Simulation summary

HSE06 gives Bi2S2Te (Immm) a density of 6.240 g/cm³, a mean distance to the nearest neighbour of 2.861 Å, a lattice constant a of 4.234 Å, a lattice constant b of 5.502 Å, a lattice constant c of 13.93 Å and a mean distance from the Bi site to its 6 nearest neighbours of 2.907 Å.
HSE06 gives SrHOCl (P63mc) a density of 3.094 g/cm³, a mean distance to the nearest neighbour of 1.816 Å, a lattice constant a of 4.161 Å, a lattice constant c of 10.03 Å and a shortest distance from Sr to another atom of 2.492 Å.
r2SCAN gives GaAl4N2Sb3 (R3m) a density of 4.448 g/cm³, a mean distance to the nearest neighbour of 2.245 Å, a lattice constant a of 3.887 Å, a lattice constant c of 48.86 Å and a mean distance from the Sb site to its 4 nearest neighbours of 2.582 Å.
r2SCAN predicts that KNaBeGeBr6 (R3) has a density of 3.131 g/cm³, a mean distance to the nearest neighbour of 2.466 Å, a lattice constant a of 7.183 Å, a lattice constant c of 22.19 Å and a mean distance from the Br site to its first shell of neighbours of 2.300 Å.
r2SCAN+rVV10 predicts that SnPt2MoS8 (P2/m) has a density of 5.981 g/cm³, a mean distance to the nearest neighbour of 2.412 Å, a lattice constant a of 6.202 Å, a lattice constant b of 3.524 Å, a lattice constant c of 10.94 Å and a β of the conventional cell of 90.76 °.
r2SCAN+rVV10 predicts that vanadium tin sulfide (VSn2S6) (R-3) has a density of 4.136 g/cm³, a mean distance to the nearest neighbour of 2.425 Å, a lattice constant a of 6.232 Å, a lattice constant c of 17.22 Å and a mean distance from the V site to its 6 nearest neighbours of 2.384 Å.
In experiments on BaLi2GeS4 (tetragonal, I-42m), the density is 3.303 g/cm³ (calculated from X-ray cell). PBEsol gives BaLi2GeS4 (P-42_1m) a density of 3.098 g/cm³, a mean distance to the nearest neighbour of 2.465 Å, a lattice constant a of 5.887 Å and a lattice constant c of 10.89 Å.
r2SCAN predicts that V2SiAs2S2 (P-6m2) has a density of 4.612 g/cm³, a mean distance to the nearest neighbour of 2.390 Å, a lattice constant a of 3.668 Å, a lattice constant c of 10.63 Å and a mean distance from the As site to its first shell of neighbours of 2.446 Å.
Experimentally, In2O (phase not stated) has a density of 6.99 g/cm³. r2SCAN predicts that In2O (Imma) has a density of 7.039 g/cm³, a mean distance to the nearest neighbour of 2.482 Å, a lattice constant a of 6.353 Å, a lattice constant b of 10.89 Å, a lattice constant c of 3.349 Å and a mean distance from the In site to its 2 nearest neighbours of 2.575 Å.
r2SCAN gives intermetallic YPt2Sn2 (I4/mmm) a density of 10.66 g/cm³, a mean distance to the nearest neighbour of 2.796 Å, a lattice constant a of 4.623 Å, a lattice constant c of 10.44 Å and a mean distance from the Pt site to its 4 nearest neighbours of 2.624 Å.
PBEsol gives intermetallic Cr2Fe3Ni4 (C2/m) (remark: doubtful) a density of 8.764 g/cm³, a mean distance to the nearest neighbour of 2.416 Å, a lattice constant a of 7.949 Å, a lattice constant b of 3.462 Å, a lattice constant c of 7.437 Å and a β of the conventional cell of 110.3 °.
In experiments on MgTe (P63mc), the density is 3.86 g/cm³ (wurtzite, calculated (X-ray) density) and a = 4.52, c = 7.33 Å (wurtzite). PBEsol gives wurtzite MgTe a density of 3.774 g/cm³, a mean distance to the nearest neighbour of 2.788 Å, a lattice constant a of 4.562 Å, a lattice constant c of 7.414 Å and a mean distance from the Mg site to its 4 nearest neighbours of 2.789 Å.
r2SCAN+D3(BJ) predicts that vanadium zirconium platinum sulfide (VZrPt2S8) (P3m1) has a density of 5.658 g/cm³, a mean distance to the nearest neighbour of 2.428 Å, a lattice constant a of 3.528 Å, a lattice constant c of 21.48 Å and a mean distance from the Zr site to its 6 nearest neighbours of 2.533 Å.
HSE06 predicts that CaTlO6I (P312) has a density of 6.106 g/cm³, a mean distance to the nearest neighbour of 1.975 Å, a lattice constant a of 5.455 Å, a lattice constant c of 4.932 Å and a mean distance from the Ca site to its 6 nearest neighbours of 2.429 Å.
r2SCAN gives intermetallic FeSn2 (Fddd) a density of 8.242 g/cm³, a mean distance to the nearest neighbour of 2.769 Å, a lattice constant a of 5.411 Å, a lattice constant b of 9.297 Å, a lattice constant c of 18.79 Å and a mean distance from the Fe site to its 10 nearest neighbours of 2.794 Å.
PBEsol predicts that GaSeTe (P1) has a density of 5.800 g/cm³, a mean distance to the nearest neighbour of 2.502 Å, a lattice constant a of 3.999 Å, a lattice constant b of 6.080 Å, a lattice constant c of 6.916 Å and a mean distance from the Te site to its first shell of neighbours of 2.657 Å.
HSE06 gives francium platinum fluoride (Fr2PtF6) (Fm-3m) a density of 6.177 g/cm³, a mean distance to the nearest neighbour of 2.250 Å, a lattice constant a of 9.329 Å and a mean distance from the Pt site to its 6 nearest neighbours of 1.943 Å.
PBEsol gives Cu2RhCo4Ni (P4/mmm) a density of 9.773 g/cm³, a mean distance to the nearest neighbour of 2.477 Å, a lattice constant a of 3.503 Å, a lattice constant c of 7.263 Å and a mean distance from the Cu site to its 12 nearest neighbours of 2.508 Å.
Experimentally, CdMn2O4 (I41/amd) has a density of 5520 kg/m³. HSE06 predicts that cadmium manganese oxide (CdMn2O4) (Imma) has a density of 5.721 g/cm³, a mean distance to the nearest neighbour of 1.962 Å, a lattice constant a of 5.943 Å, a lattice constant b of 6.133 Å, a lattice constant c of 9.120 Å and a mean distance from the Mn site to its first shell of neighbours of 1.997 Å.
r2SCAN predicts that intermetallic Ni7AuAl4 (Pm) has a density of 8.338 g/cm³, a mean distance to the nearest neighbour of 2.408 Å, a lattice constant a of 5.042 Å, a lattice constant b of 3.774 Å, a lattice constant c of 7.493 Å and a β of the conventional cell of 91.63 °.
HSE06 predicts that barium titanium lead oxide (BaTiPb2O6) (F-43m) has a density of 8.431 g/cm³, a mean distance to the nearest neighbour of 2.161 Å, a lattice constant a of 8.183 Å and a mean distance from the Ba site to its 12 nearest neighbours of 2.895 Å.
PBEsol predicts that Be3ZnSTe3 (R3m) has a density of 4.957 g/cm³, a mean distance to the nearest neighbour of 2.294 Å, a lattice constant a of 7.822 Å, a lattice constant c of 9.621 Å and a mean distance from the Be site to its 4 nearest neighbours of 2.370 Å.
When TaCo2 (α, MgZn2 type, P63/mmc) is measured, the density is 12.73 g/cm³ (X-ray density, X-ray diffraction). r2SCAN predicts that TaCo2 (Cmcm) has a density of 13.21 g/cm³, a mean distance to the nearest neighbour of 2.513 Å, a lattice constant a of 3.562 Å, a lattice constant b of 11.41 Å, a lattice constant c of 3.696 Å and a mean distance from the Co site to its 12 nearest neighbours of 2.598 Å.
PBEsol predicts that VFe2 (Fd-3m) (remark: doubtful) has a density of 8.024 g/cm³, a mean distance to the nearest neighbour of 2.414 Å, a lattice constant a of 6.457 Å and a mean distance from the Fe site to its 6 nearest neighbours of 2.283 Å.